Calculated properties

Compound & Case & Method & Remark & Result \\
\hline
CHCCHCHCCH* dissociation to CHCCHCHCC* + H* at the (111) surface of molybdenum & - & optB88-vdW//rev-vdW-DF2 & the same calculation in rev-vdW-DF2 missed its lab check & transition-state energy relative to the adsorbed reactant 0.59 eV; transition-state energy relative to the gas-phase reactant -6.22 eV \\
scission of a ring bond in cyclo[C(CHC)CHCHCHCH]*, yielding CHCHCHC(CH)CHC*, on Ru(0001) & - & RPBE//rev-vdW-DF2 & - & transition-state energy relative to the adsorbed reactant 1.00 eV \\
CHCCHCO* dissociation to CHCCHC* + O* at the (111) surface of rhodium & - & RPBE//rev-vdW-DF2 & - & transition-state energy relative to the adsorbed reactant 1.76 eV; transition-state energy relative to the gas-phase reactant -0.84 eV \\
reaction Si(CH3)(N(C(CH3)(NCH3))(CH3))* → Me-amd* + SiCH3* on Ir(111) & Me-amd: N,N'-dimethylacetamidinate & RPBE//rev-vdW-DF2 & - & transition-state energy relative to the adsorbed reactant 0.19 eV \\